Calculated properties

Formula & Space group & Case & Method & Mean distance to the nearest neighbour [Å] & Distance between the film's outermost nuclei [Å] & Shortest distance between two atoms [Å] \\
\hline
monoclinic Au9HgSn2(100) surface & C2 & 8.8 Å film & GGA-PBE & 2.803 & 8.084 & 2.727 \\
hexagonal CoCu(10-10) surface & P63/mmc & 6.5 Å film & GGA-PBE & 2.443 & 5.455 & 2.392 \\
ZrTiCS & R3m & (11-20) surface, 8.4 Å film & GGA-PBE & 2.218 & 7.199 & 2.048 \\
tetragonal AuO2(001) surface & I41/amd & 4.7 Å film & GGA-PBEsol & 2.112 & 3.385 & 2.106 \\
monoclinic Co3O6PdPt2(010) surface & C2/m & 4.2 Å film & GGA-PBEsol & 1.860 & 2.801 & 1.820 \\
trigonal C4Si3Ta(11-20) surface & P3m1 & 4.7 Å film & GGA-PBEsol & 1.854 & 3.411 & 1.790 \\
monoclinic Co2Fe2Ni(001) surface & C2/m & 16.4 Å film & GGA-PBE & 2.461 & 15.08 & 2.449 \\
InGaN2 & Pmc21 & (010) surface, 5.8 Å film & GGA-PBEsol & 1.952 & 3.764 & 1.914 \\